Computed values

MnCuS2 in P63/mmc, hexagonal, fixed CuCoS2 cell by r²SCAN => electronic DOS in a window of about ±0.2 eV centered on the Fermi energy 0.451 states/eV per atom, near-E_F spin polarization 43.46 %, maximum atom-resolved spin moment 3.405 μB
VNbCs2S4 in P-6m2, hexagonal by SevenNet-0 (machine-learned potential) => lowest zone-centre optic mode frequency (negative when imaginary) 30.72 cm^-1
TaNaI6 in C2/m, monoclinic, -2% (010) biaxial strain by PET-MAD-S 1.6+D3(BJ) (machine-learned potential) => mean atomic volume 36.5 Å^3/atom
Hf2ZrO in Cc, +1% biaxial strain in the (001) plane, other dimensions held by r²SCAN => electronic DOS in a window of about ±0.2 eV centered on the Fermi energy 0.311 states/eV per atom, E(ε) − E(0) 3.855 meV/atom, ⟨σ_∥⟩ (tension positive) 3.435 GPa
C4HClN2S2 in P21/c, monoclinic by HSE06+D3(BJ) => computed energy gap 2.45 eV
SnZnS2 in P63mc, on the lattice of SnZnSe2 by GW (G0W0@r²SCAN) => computed E_g (direct) 2.159 eV
CuCo5 in P2/m, monoclinic, +3% (010) biaxial strain by TPSS => electronic DOS in a window of about ±0.2 eV centered on the Fermi energy 0.986 states/eV per atom, near-E_F spin polarization -69.44 %, maximum atom-resolved spin moment 1.704 μB
Cd3MgTe4 in I-42m, tetragonal, -1.5% (110) biaxial strain by r²SCAN => m_e* 0.13 m₀